{"compound": "hexagonal Zr₆FeAl₂", "space_group": "P-62m", "method": "r²SCAN", "total magnetic moment per atom [μB/atom]": 0.00}
{"compound": "orthorhombic Ba₂Bi₂OSe₄", "space_group": "P2₁2₁2₁", "method": "r²SCAN", "total magnetic moment per atom [μB/atom]": 0.00}
{"compound": "InCr2BS6", "space_group": "P21/m", "method": "r2SCAN+rVV10", "total magnetic moment per atom [μB/atom]": 0.00}
{"compound": "ZrFe3", "space_group": "R3m", "method": "r²SCAN", "total magnetic moment per atom [μB/atom]": 1.56}
{"compound": "PdTi4N3", "space_group": "P63/mmc", "method": "r²SCAN", "total magnetic moment per atom [μB/atom]": 0.00}
{"compound": "trigonal KIn₄As₃", "space_group": "P-3m1", "method": "r2SCAN+rVV10", "total magnetic moment per atom [μB/atom]": 0.00}
{"compound": "monoclinic CaAgCoF₆", "space_group": "C2", "method": "r2SCAN+U", "remark": "the magnetic order is undecided", "total magnetic moment per atom [μB/atom]": 0.15}
{"compound": "cubic MnNiAs", "space_group": "F-43m", "method": "r²SCAN", "total magnetic moment per atom [μB/atom]": 1.34}